Task: estimate the DFT-PBE result for a neutral lithium-on-aluminum antisite (Li<sub>Al</sub>) in AlLiSi<sub>2</sub>Y (Imm2) (cell size N<sub>atoms</sub> = 35).
Answer: average outward relaxation of the first-neighbor shell around the defect -0.011 angstrom and largest displacement magnitude among host-lattice atoms 0.053 angstrom